Simulation summary

YPdPtZn in R3m was studied in DFT-r2SCAN, where its plasma frequency equals 5.02 eV, its rms Fermi velocity equals 6.60 ×10⁵ m/s, its resistivity times mean free path equals 13.9 ×10⁻¹⁶ Ω m², its lowest plasma frequency equals 3.70 eV, its highest plasma frequency equals 5.57 eV and its resistivity times mean free path along best axis equals 11.6 ×10⁻¹⁶ Ω m². RhPt2Ag in P4/mmm was studied in DFT-r2SCAN, where its plasma frequency equals 6.19 eV, its rms Fermi velocity equals 5.45 ×10⁵ m/s, its resistivity times mean free path equals 7.97 ×10⁻¹⁶ Ω m², its lowest plasma frequency equals 5.05 eV, its highest plasma frequency equals 6.69 eV and its resistivity times mean free path along best axis equals 6.86 ×10⁻¹⁶ Ω m².